Calculated properties

Task: estimate the mBJ result for rhombohedral WSeO6 (space group R-3, No. 148).
Answer: hole mass (harmonic mean over directions) 3.064 m_e